At the r²SCAN level, BaCaTaN3 (Cmcm, no. 63) shows a CBM effective mass of 0.54 m0.
According to r²SCAN, Cu2PdSiSe4 (I-42m, no. 121) has a formation enthalpy of -0.3 eV/atom.
According to r²SCAN+rVV10, (H3O)2UF6 (C2/m, no. 12) has a U-projected spin moment magnitude from a calculation with spin-orbit coupling of 1.56 Bohr magnetons and a total spin moment M_spin with spin–orbit coupling (SOC) of 1.90 μB per formula unit.
At the r²SCAN level, YCrOTe2 (C2/m, no. 12) shows a relative change in magnetic moment per unit volumetric strain, (dM/M)/(dV/V) of 0.58 and a bulk modulus of 63.2 GPa.